compound; symmetry; case; theory; result
CaLa₂Ag₆ intermetallic; P6/mmm; ε = -2.4% along [112̄0], all other strain components zero; r2SCAN meta-GGA; "mean NN distance 2.886 Å; shortest Ca–neighbor distance in the first coordination shell 3.247 Å; longest Ca–neighbour distance in the first coordination sphere 3.731 Å"
Ca2Rh3Zn; R-3m; +2% uniaxial strain along [0001], other dimensions held; r2SCAN meta-GGA; "mean NN distance 2.783 Å; shortest Zn–neighbor distance in the first coordination shell 2.634 Å; longest Zn–neighbour distance in the first coordination sphere 2.634 Å"
Mg6Pd2AlGa; Pmm2; +1% uniaxial strain along [010], other dimensions held; r2SCAN meta-GGA; "mean NN distance 2.608 Å; shortest Ga–neighbor distance in the first coordination shell 2.501 Å; longest Ga–neighbour distance in the first coordination sphere 3.014 Å"
Ti₂WAl₂ intermetallic; C2/m; +2.4% biaxial strain in (001), no Poisson relaxation; r2SCAN meta-GGA; "mean NN distance 2.687 Å; shortest Ti–neighbor distance in the first coordination shell 2.739 Å; longest Ti–neighbour distance in the first coordination sphere 3.367 Å"
Bi₄Te₄SeS; P2/m; ε = -2.25% along [010], all other strain components zero; HSE06+D3; "mean NN distance 3.005 Å; shortest Bi–neighbor distance in the first coordination shell 2.987 Å; longest Bi–neighbour distance in the first coordination sphere 3.052 Å"
Mg₂Hf₂SbAs; Cmcm; +1% biaxial strain in (001), no Poisson relaxation; r2SCAN meta-GGA; "mean NN distance 2.852 Å; shortest Mg–neighbor distance in the first coordination shell 2.828 Å; longest Mg–neighbour distance in the first coordination sphere 3.278 Å"
Ti₅Cd₂ intermetallic; C2/m; constrained to the Ti₅In₂ lattice; r2SCAN meta-GGA; "mean NN distance 2.844 Å; mean bond length between the Cd site and its 12 nearest neighbours 2.968 Å"
manganese monosulfide (MnS); R3̄m; constrained to the MnSe lattice; DFT (PBEsol); "mean NN distance 2.649 Å; mean bond length between the S site and its 6 nearest neighbours 2.649 Å"
A15 V3Pd; Pm-3n; +1.2% shear strain between [110] and [001]; r2SCAN meta-GGA; "mean NN distance 2.459 Å; shortest V–neighbor distance in the first coordination shell 2.390 Å; longest V–neighbour distance in the first coordination sphere 2.949 Å"
VZrCN; P4mm; constrained to the TiZrCN lattice; r2SCAN meta-GGA; "mean NN distance 2.102 Å; mean bond length between the V site and its 6 nearest neighbours 2.218 Å"
Mg₂Be₄Se₃Te₃; P3m1; constrained to the Cd₂Be₄Se₃Te₃ lattice; HSE06 hybrid DFT; "mean NN distance 2.397 Å; mean bond length between the Mg site and its 4 nearest neighbours 2.631 Å"
BeCd3Te4; I-42m; +3.38% shear strain between [100] and [001]; HSE06 hybrid DFT; "mean NN distance 2.600 Å; shortest Cd–neighbor distance in the first coordination shell 2.818 Å; longest Cd–neighbour distance in the first coordination sphere 2.865 Å"
vanadium molybdenum silicide VMoSi; Pnma; constrained to the HfMoSi lattice; r2SCAN meta-GGA; "mean NN distance 2.578 Å; mean bond length between the V site and its 9 nearest neighbours 2.857 Å"
lithium lutetium osmium oxide LiLu₂OsO₆; P2₁/c; constrained to the LiLa₂OsO₆ lattice; DFT (PBEsol); "mean NN distance 2.058 Å; mean bond length between the Lu site and its 8 nearest neighbours 2.471 Å"
CaTiPb2O6; F-43m; on the lattice of CaZrPb2O6; HSE06 hybrid DFT; "mean NN distance 2.197 Å; mean bond length between the Ti site and its 6 nearest neighbours 1.987 Å"
ytterbium nickel arsenide YbNi₂As₂; I4/mmm; +2% biaxial strain in (100), no Poisson relaxation; r2SCAN meta-GGA; "mean NN distance 2.508 Å; shortest Ni–neighbor distance in the first coordination shell 2.347 Å; longest Ni–neighbour distance in the first coordination sphere 2.359 Å"